DFT results

At the DFT-PBEsol level, Li substituting for Pt in L10 NiPt [P4/mmm] (1 in 16) shows a density of states within about 0.4 eV of the Fermi energy of 1.466 states/eV per atom, a spin polarization near EF of -32.88 %, a total magnetic moment per cell of 15.36 Bohr magnetons and a highest spin magnetic moment among all atomic sites of 0.687 Bohr magnetons.

According to hybrid DFT (HSE06), Fe substituting for Ru (site 1 of 3) in Ca2Ru3CoGe4 [P-4m2] (1 in 9) has a density of states within about 0.4 eV of the Fermi energy of 0.349 states/eV per atom.

According to HSEsol, Br incorporated on the S sublattice in SZr₃ [Cmcm, no. 63] (1 out of 6) has a density of states within about 0.4 eV of the Fermi energy of 0.506 states/eV per atom.

According to r2SCAN+D3(BJ), the neutral W vacancy (site 1 of 3) in NbS₃Se₅W₃ [Cm, no. 8] (24-atom supercell) (remark: doubtful: the cell, or its vacuum, may be too small for this result) has a density of states within about 0.4 eV of the Fermi energy of 0.374 states/eV per atom.

According to r2SCAN+SOC, the neutral Si vacancy (site 2 of 2) in Ge₅Si₂Sn₅ [Cm, no. 8] (36-atom supercell) (remark: doubtful: a label or description may not fit the structure that was computed) has a density of states within about 0.4 eV of the Fermi energy of 0.184 states/eV per atom.

At the DFT-PBEsol level, Ge incorporated on the vanadium sublattice in B2 RuV (x_Ge = 25%) shows a density of states within about 0.4 eV of the Fermi energy of 1.259 states/eV per atom, a spin polarization near EF of 30.90 %, a total magnetic moment per cell of 1.809 Bohr magnetons and a highest spin magnetic moment among all atomic sites of 0.598 Bohr magnetons.

According to SOGGA, Al substituting for Hf (8-fold site) in Hf5Si3 [P63/mcm] (1 in 20) has a density of states within about 0.4 eV of the Fermi energy of 0.514 states/eV per atom.

According to DFT (r2SCAN), a neutral Sc vacancy (site 1 of 2) in Sc8InS4 [I4/m] (26-atom cell) has a density of states within about 0.4 eV of the Fermi energy of 0.694 states/eV per atom.

According to BLYP, Pb incorporated on the Si sublattice (9-fold site) in alpha-Si₃Ta₅ (x_Pb = 16.7%) has a density of states within about 0.4 eV of the Fermi energy of 0.406 states/eV per atom.

According to DFT (LDA), a neutral Pd-on-Cu antisite in CuPd₃Y₄ [Pmm2, no. 25] (32-atom supercell) has a density of states within about 0.4 eV of the Fermi energy of 0.675 states/eV per atom.

According to DFT (LDA), Au₆Ga₄Sr [P-6m2, no. 187] has a density of states within about 0.4 eV of the Fermi energy of 0.332 states/eV per atom.

According to SCAN+rVV10, a neutral Ti-on-Y antisite (site 1 of 2) in Ga₁₂TiY₃ [P4/mmm, no. 123] (32-atom supercell) has a density of states within about 0.4 eV of the Fermi energy of 0.402 states/eV per atom.